Simulation summary

Calculations on Mg4NiRh (space group P6222) with r2SCAN+rVV10 yield a density of 4.14 g/cm³, an energy relative to competing phases of 28 meV atom⁻¹, an atomization energy per atom of 3.23 eV/atom and a total density of states (TDOS) at EF of 0.48 per eV per atom. Calculations on an interstitial helium atom (He_i) in rhombohedral Al4Zr2C5 (space group R-3m) with DFT-r2SCAN yield a binding energy of a single interstitial He atom of -1.91 eV, a lattice volume expansion due to a single helium interstitial of 3.2 Å³ and a change in total magnetic moment of the cell on adding one He atom of 0.00 μ_B.